| crystal | system | functional | N(E) within ~0.2 eV of EF [states/eV per atom] |
|---|---|---|---|
| tellurium | (0001) slab, ≈14 Å thick, Te → Se substitution at the outermost Te sites | DFT-PBE | 0.320 |